Simulation summary

Q: What does PET-OMAD-S (machine-learned potential) give for CdSn2As2 (No. 166)?
A: The V/N is 24.0 Å³/atom.